Formula; Functional; Distance to the nearest B atom (at its lowest site) [Å]; Height above the clean surface's outermost atom (at its lowest site) [Å]; Bader charge (at its lowest site) [e]; Magnitude of its Hirshfeld spin moment (at its lowest site) [μB]
single Ru adatom on monolayer h-BN; r2SCAN+rVV10; 2.29; 1.78; 0.23; 1.86